PBEsol predicts that a C38-type manganese aluminum germanide(100) slab (5.8 Å slab) has a mean distance to the nearest neighbour of 2.487 Å, a distance between the film's outermost nuclei of 4.158 Å and a shortest distance between two atoms of 2.436 Å.

PBEsol predicts that an orthorhombic CoNiB(110) slab in Fmmm (5.3 Å slab) has a mean distance to the nearest neighbour of 2.017 Å, a distance between the film's outermost nuclei of 4.611 Å and a shortest distance between two atoms of 1.985 Å.

PBE predicts that an orthorhombic TiGeSi(010) slab in Imm2 (8.7 Å slab) has a mean distance to the nearest neighbour of 2.663 Å, a distance between the film's outermost nuclei of 7.199 Å and a shortest distance between two atoms of 2.617 Å.

PBEsol predicts that a tetragonal RuNiAl$_{3}$(110) slab in I4mm (6.5 Å slab) has a mean distance to the nearest neighbour of 2.474 Å, a distance between the film's outermost nuclei of 4.606 Å and a shortest distance between two atoms of 2.357 Å.

PBE predicts that the (11-20) surface of HgZnSeTe in R3m (4.4 Å film) has a mean distance to the nearest neighbour of 2.533 Å, a distance between the film's outermost nuclei of 3.082 Å and a shortest distance between two atoms of 2.404 Å.

rev-vdW-DF2 predicts that a freestanding sheet of orthorhombic BN (boron nitride) in Fmm2 (N = 2 layers) has a mean distance to the nearest neighbour of 1.450 Å, a height between the outermost atoms of 3.340 Å and a mean spacing of the layers of 3.339 Å.

PBEsol predicts that a rhombohedral PbSnSeTe(11$\bar{2}$0) slab in R3m (4.4 Å slab) has a mean distance to the nearest neighbour of 2.809 Å, a distance between the film's outermost nuclei of 2.208 Å and a shortest distance between two atoms of 2.728 Å.

PBEsol gives a rhombohedral lanthanum aluminium oxide(11$\bar{2}$0) slab (5.4 Å slab) a mean distance to the nearest neighbour of 1.940 Å, a distance between the film's outermost nuclei of 4.607 Å and a shortest distance between two atoms of 1.809 Å.

PBE predicts that a sheet of TiSnTeSSe2 has a mean distance to the nearest neighbour of 2.572 Å, a height between the outermost atoms of 3.671 Å, a lattice constant a of 7.474 Å, a lattice constant b of 7.618 Å, a mean distance from S to its 2 nearest neighbours of 2.447 Å and a mean distance from Te to its 2 nearest neighbours of 2.872 Å.

r²SCAN gives the (010) surface of TlBS3 in P21/c (17.6 Å film) a mean distance to the nearest neighbour of 2.162 Å, a distance between the film's outermost nuclei of 15.69 Å and a shortest distance between two atoms of 1.900 Å.

r2SCAN+D3(BJ) predicts that a freestanding sheet of monoclinic ordered In$_{0.5}$Ga$_{0.5}$S$_{0.5}$Se$_{0.5}$ in Cm (1L nanosheet) has a mean distance to the nearest neighbour of 2.444 Å, a height between the outermost atoms of 5.171 Å, a lattice constant a of 3.788 Å and a lattice constant b of 19.75 Å.

PBE predicts that the (10-10) surface of BaTaS3 in P63/mmc (18.0 Å film) has a mean distance to the nearest neighbour of 2.657 Å, a distance between the film's outermost nuclei of 16.17 Å and a shortest distance between two atoms of 2.471 Å.

PBEsol predicts that a tetragonal BaAgNiP$_{2}$(100) slab in I$\bar{4}$m2 (6.2 Å slab) has a mean distance to the nearest neighbour of 2.451 Å, a distance between the film's outermost nuclei of 4.858 Å and a shortest distance between two atoms of 2.172 Å.

PBEsol predicts that a trigonal In$_{3}$NPAs(11$\bar{2}$0) slab in P3m1 (4.0 Å slab) has a mean distance to the nearest neighbour of 2.293 Å, a distance between the film's outermost nuclei of 3.107 Å and a shortest distance between two atoms of 2.064 Å.

PBE gives the (110) surface of ZnSe (zinc monoselenide) (10.1 Å slab) a mean distance to the nearest neighbour of 2.439 Å, a distance between the film's outermost nuclei of 8.418 Å and a shortest distance between two atoms of 2.411 Å.

PBEsol gives a slab model of the (001) surface of LiBr (lithium bromide) (≈14 Å thick, Li → Cu substitution at the outermost Li sites) a mean distance to the nearest neighbour of 2.572 Å, a height between the outermost atoms of 11.01 Å and a distance from a replaced site to the nearest atom of the rest of the film of 2.444 Å.